Simulation summary

An O atom (bonded to 2 In and 1 Zn; 3.54 Å from the defect) at an O vacancy (charge 0; the missing O was bonded to 1 Ga and 3 Zn; nearest metals Zn at 1.7 Å, Ga at 1.8 Å, Zn at 2.2 Å, Zn at 3.3 Å and Zn at 3.5 Å) in amorphous InGaZnO4 of low density (5.53 g/cm³) was studied in DFT (r2SCAN) (remark: such values missed their lab check; a learned potential made the glass), where its ¹⁷O quadrupole coupling constant (C_Q) equals 4.78 MHz and its EFG asymmetry parameter η equals 0.52.